GaN(0001), with OH on three in four of the top Ga atoms and H2O on the rest, after adsorbing 3.8 HCl per nm² (1.05 nm² cell) was studied in r2SCAN+rVV10 (remark: a rebuilt layer, which a real surface needn't reach; the polar slab has an unscreened field; the starting surface has a lower form), where its mean Bader charge after the modification (surface Ga bonded to 1 Cl of the added atoms) equals 1.69 e.

Within DD-r2SCAN, a vacant selenium site in 2H-WSe2 in P63/mmc, No. 194 (spin-polarized, total moment 0 μB at charge state 0 and 1 μB at charge state -1) (remark: such values missed their lab check) is found to have an emission width at 0 K (electron capture at charge 0) of 0.10 eV and an emission width at 0 K (hole capture at charge -1) of 0.09 eV.

The band of the C-C stretch of CH bonded to two C and Ru (mixed with the bend of CH bonded to two C and Ru; the higher in wavenumber of 2 such; 2 modes per cell) at the reacting site before the step O-Ru(C5H5)* + H2O → O-Ru(OH)* + CpH (earlier: RuCp2 binds at O-H and loses Cp as CpH) on (101)-oriented alpha-cristobalite SiO2 with 4.9 Q3 Si-OH surface sites per nm² (1.6 nm² per periodic cell) was studied in DFT (PBEsol), where its mean length of the stretching bonds equals 1.440 Å.

the elementary step Si2H6* → SiH3SiH2* + H* on the Si-terminated (011) surface of MnP-type RhSi (axes b < a < c) was studied in rev-vdW-DF2 (remark: this method missed its lab check; further bonds break past the saddle), where its activation barrier from the adsorbed reactant equals 0.01 eV and its energy of the transition state relative to the gas-phase reactant equals -0.85 eV.

An O atom (bonded to 2 Ga at 1.80 to 1.81 Å) in amorphous In-Ga-Zn oxide (In:Ga:Zn = 2:3:1) (defect-free, quenched sample 5) was studied in LAK on r2SCAN geometries (remark: such values missed their lab check; a learned potential made the glass), where its quadrupole coupling C_Q of ¹⁷O equals -4.47 MHz.

The reaction Si-C + HCl → Si-Cl + H-C of one molecule with one Si-C bond in a-SiOC (9 at.% C, H-free, Si42C10O64 supercell) (one low-product-energy Si–C bond of 1.88 Å, attacked Si with 3 O and 1 C neighbours, leaving C with 4 Si neighbours, bond angles of 108°, 110° and 128° to it at the leaving C) was studied in r2SCAN on r2SCAN+rVV10 geometries (remark: the same calculation in r2SCAN+rVV10 missed its lab check on reaction energies; the glass is a bond-switching model), where its reaction energy (from the free gas and the empty glass, negative if favourable) equals -1.60 eV.

Hf on Al's site next to Zr on Al's site in alpha-Al2O3 in R-3c (charge +1, spin 1/2, about C3 symmetry, nucleus: O with 3 Al at 1.84 to 1.99 Å and 1 Zr at 2.02 Å, 2.02 Å from the atom with the most spin, mean of 3 alike) was studied in DD-PBE0 on HSE06 geometries, where its isotropic ¹⁷O hyperfine coupling a equals -2.54 MHz, its axial ¹⁷O hyperfine coupling b (A∥ = a + 2b) equals -2.43 MHz and its net spin on the atom (in its Voronoi cell) equals 0.022 electrons.

(001)-oriented polar orthorhombic Hf0.5Zr0.5O2 (space group Pca2_1) between short-circuited (110)-oriented molybdenum electrodes (8-cation-plane ordered alloy film, Mo (bcc) strained to match, abrupt contacts, up-polarized single-domain state, P vs. cubic fluorite, top contact with 1/2 added N per terminal cation) was studied in PBEsol on r2SCAN+rVV10 geometries (remark: not checked against measurements), where its out-of-plane electric field in the film (negative if it opposes the polarization) equals 0.8 MV/cm.

An O atom (of a hydroxyl; neighbours Zn at 2.00 Å (which has 5 O), In at 2.24 Å (6 O), In at 2.32 Å (6 O); H at 0.990 Å; 0.99 Å from the defect) at interstitial H (charge +1; as a hydroxyl; nearest metals Zn at 2.5 Å, In at 2.8 Å, In at 2.9 Å, In at 3.0 Å and In at 3.0 Å) in non-crystalline In–Ga–Zn oxide with [In]:[Ga]:[Zn] = 10:1:1 was studied in r2SCAN ΔSCF (remark: a learned potential made the glass; the structure isn't a minimum in HSE06; includes a lasting rearrangement of the glass; without the cell's charged background, about 0.2 eV higher per unit of positive charge), where its core-level O 1s binding-energy shift (relative to its element's mean in the defect-free film) equals 1.34 eV.

The etch step (*Si)SiF3 + Cl(g) → *Si• + SiClF3(g) (Cl• breaking the last Si-Si back bond; once the site has reacted with 2 F2) on Si(111), with one F on each top Si atom (1.15 nm² cell) was studied in RPBE//r2SCAN+rVV10 (remark: not checked against measurements; an adsorbed atom starts beneath the surface; without the halogen atom's spin-orbit coupling), where its adsorption energy before reaction (negative if bound) equals -0.02 eV and its reaction energy (from the separated reactants to the separated products) equals -3.52 eV.

The etch step (*N)(*O)2Si(NH2) + H2O(g) → (*N)(*O)2Si(OH) + NH3(g) (H2O replacing NH2) on amorphous Si2N2O with NH2, OH and NH surface densities of 1.7, 3.4 and 3.4 nm⁻², respectively (Si site with initial bond lengths Si-O 1.63, 1.64 Å and Si-N 1.71, 1.72 Å, breaking the 1.71 Å bond, 1.18 nm² cell) was studied in RPBE//r2SCAN+rVV10 (remark: r2SCAN+rVV10 missed its lab check on barriers; its edge-sharing tetrahedra may be unusually reactive; one patch of a glass that a learned potential made; one site of one small amorphous model; the surface is metastable, as it has a lower form), where its activation barrier (from the adsorbed state) equals 1.26 eV, its transition-state energy (relative to the separated reactants) equals 0.98 eV and its reverse barrier (from the adsorbed products) equals 1.48 eV.

the gas-phase silylation Ti(CH3)2Cp2 + Si2H6 → Ti(SiH3)(CH3)Cp2 + SiH3CH3 was studied in ωB97M-V//ωB97X-D3(BJ) (remark: not checked against measurements), where its reaction enthalpy at 298 K equals -65.7 kJ/mol, its Gibbs energy of reaction at 100 °C and 1 bar equals -63.9 kJ/mol, its Gibbs energy of reaction at 200 °C and 1 bar equals -63.2 kJ/mol, its Gibbs energy of reaction at 300 °C and 1 bar equals -62.4 kJ/mol and its Gibbs energy of reaction at 400 °C and 1 bar equals -61.6 kJ/mol.

Within ωB97X-D3(BJ), the transition state of the gas-phase abstraction Ru(cod)(CO)3 + Cl → Ru(cyclo[CH2CH2CHCHCH2CHCHCH])(CO)3 + HCl (doublet path; cod: 1,5-cyclooctadiene) is found to have a magnitude of the imaginary frequency of 1373 cm-1, a Ru-Cl distance (additional bond between the two reactants) of 3.28 Å, a Ru-Cl Mayer bond order (additional bond between the two reactants) of 0.20, a total Hirshfeld charge on the first reactant's atoms of 0.34 e and a net spin population on the first reactant's atoms of 0.91.

A Ga atom (with a share of the trapped electrons; neighbours O at 1.82, 1.88 and 1.90 Å; nearest metal In at 2.58 Å; 1.65 Å from the defect) at an O vacancy with one H 3.6 Å away (charge -1; as H on metal; the missing O was bonded to 1 In and 2 Ga; the metals nearest to the vacant site are In at 1.5 Å, Ga at 1.7 Å, In at 2.5 Å, Ga at 3.0 Å and Ga at 3.3 Å) in indium gallium oxide (amorphous, 1 In per 2 Ga) was studied in DFT (r2SCAN) (remark: a learned potential made the glass; metals trap two of the electrons, and in HSE06 such forms are almost never as stable as charge +1), where its gain of s electrons in the atom's sphere (relative to the same atom without the defect) equals 0.11.

Within PBEsol ΔSCF on r2SCAN+rVV10 geometries, a surface Hf atom (bonded to 5 O and N, and to Cl of the adsorbate; 1.2 Å below the adsorbate-free surface's top heavy atom) beside intact adsorbed BCl3 on monoclinic HfO2(001) after amination, with bridge-bonded NH2 at 3.8 nm⁻² and bridge-bonded OH at 3.8 nm⁻² (surface concentration Γ = 0.95 nm⁻²) (remark: its lab check passed, but had no case like this; the surface is metastable, as it has a lower form; less sure for a transition metal in a compound) is found to have a core-level Hf 4f7/2 binding-energy shift (relative to the substrate's own line) of 0.23 eV.

The sulfur-gallium pair (S_Ge–Ga_Ge) in Ge-I (spin-polarized, total moment 1 μB at charge state 0 and 0 μB at charge state -1) was studied in HISS (remark: it has rearranged away from the named sites; one vibration describes it poorly; such barriers missed their lab check, and real ones can be far lower), where its classical capture barrier from the configuration-coordinate curves (electron capture at charge 0) equals 0.04 eV.

the product complex of the gas-phase ligand exchange TiHF3 + AlH3 → TiH2F2 + AlH2F (singlet) was studied in PW6B95-D3(BJ)//ωB97X-D3(BJ) (remark: not checked against measurements), where its enthalpy at 298 K relative to the separated reactants equals -105.7 kJ/mol.

Within r2SCAN+rVV10 with HSE06 band edges, tin incorporated on the aluminum sublattice in ordered AlSb0.5As0.5 in P-4m2, No. 115 (ordered compound, μi set to the pure elements) (remark: not checked against measurements) is found to have a formation energy with Fermi level in mid gap of 0.88 eV and a most stable charge with Fermi level in mid gap of 1 e.

Within LAK on r2SCAN geometries, a Ga atom (bonded to 4 O; 3.66 Å from the defect) at interstitial H (charge -1; as a hydroxyl; nearest metals Zn at 2.2 Å, Ga at 2.5 Å, Zn at 2.5 Å, Zn at 2.7 Å and Ga at 3.0 Å) in gallium zinc oxide (amorphous, 1 Ga per 1 Zn) (remark: such values missed their lab check; a learned potential made the glass; metals trap two of the electrons) is found to have a quadrupole coupling C_Q of ⁷¹Ga of 17.1 MHz.

Within rev-vdW-DF2, a bilayer of GaSe-type Ga2SSe (S-Ga-Ga-Se from the bottom) on H-MoTe2 in AbA BaaB stacking (stacking listed bottom to top, anions in uppercase, layers strained to a common in-plane lattice constant) (remark: not checked against measurements) is found to have an electrostatic potential step (vacuum above minus below) of 249.5 mV, an interlayer shear mode of rigid layers of 14.5 cm-1 and an interlayer breathing mode of rigid layers of 26.7 cm-1.

The etch reaction PdCl2(s) + 2 N2H4(g) → PdCl2(N2H4)2(g) of solid PdCl2 in Pnnm was studied in r2SCAN+rVV10, where its overall reaction energy per atom removed equals -1.22 eV.

Sn on La's site in hexagonal La2O3 in P-3m1 (net spin 0 μB at charge +1 and 1 μB at charge 0, in a metastable form at charge +1) was studied in HISS + one-dimensional multiphonon theory with HSE06 coupling (remark: one charge is never the lowest (negative U); other routes probably dominate; such values missed their lab check badly, and real capture can be far faster), where its direct multiphonon capture cross-section at 300 K (electron capture at charge +1) equals 1.6e-17 cm².

Interstitial Fe in InAl3P4 in P-43m (an ordered alloy) was studied in r2SCAN with HSE06 band edges (remark: a lower state may be missing; less sure for a partly filled d or f shell; the host's gap may be too narrow), where its transition level above valence band (+2/+1) equals 0.75 eV, its transition level below conduction band (+2/+1) equals 1.65 eV, its transition level above valence band (+1/0) equals 1.65 eV and its transition level below conduction band (+1/0) equals 0.75 eV.

a single Bi adatom on W(100) was studied in transition-state theory on PBEsol with r2SCAN+rVV10's prefactor (remark: the same calculation in r2SCAN+rVV10 missed its lab check on barriers), where its rate per path of hopping in the second easiest direction (25 °C) equals 3.9e-09 s⁻¹, its rate per path of hopping in the second easiest direction (100 °C) equals 6e-05 s⁻¹, its rate per path of hopping in the second easiest direction (250 °C) equals 3.5 s⁻¹ and its rate per path of hopping in the second easiest direction (400 °C) equals 1500 s⁻¹.